Computed values

Crystal, Symmetry, System, Theory, d_min(F-Ta) [Å], d_min(F-N) [Å], F offset from the nearest ideal N position [Å], F hop length [Å]
Ta₄N₅, No. 87, "diffusion of interstitial fluorine, on the way F takes a site of N and pushes that atom out, at the highest saddle for diffusion along [001], F next to 2 Ta and 2 N", r2SCAN, 1.91, 1.93, 1.25, 3.10